{"formula": "CdZrO3", "sg": "Pnma", "xc": "SevenNet-0 (machine-learned potential)", "ΔH_f [eV per atom]": -2.4}
{"formula": "CdPb4S2Se3", "sg": "Imm2", "xc": "r²SCAN+SOC", "remark": "doubtful: it includes the strain energy of another functional's geometry", "ΔH_f [eV per atom]": -0.4}
{"formula": "Hf3Nb3Au2", "sg": "R32", "xc": "PET-OMAD-S (machine-learned potential)", "ΔH_f [eV per atom]": -0.3}
{"formula": "Y3Fe2Zn", "sg": "P4/mmm", "xc": "MACE-MPA-0 (machine-learned potential)", "remark": "doubtful: it relaxed to a cell whose proportions differ from the given one's by over 8%", "ΔH_f [eV per atom]": 0.0}
{"formula": "Al6PAs5", "sg": "P-4m2", "xc": "DFT (PBEsol)", "ΔH_f [eV per atom]": -0.5}
{"formula": "MgScCuPt", "sg": "P4mm", "xc": "PET-MAD-S 1.6 (machine-learned potential)", "ΔH_f [eV per atom]": -0.7}
{"formula": "Rb2SnMg2Te4", "sg": "C2/m", "xc": "DFT (LDA)", "remark": "doubtful: it includes the strain energy of another functional's geometry", "ΔH_f [eV per atom]": -0.8}
{"formula": "Heusler YAg2In", "xc": "DFT (r2SCAN)", "ΔH_f [eV per atom]": -0.4}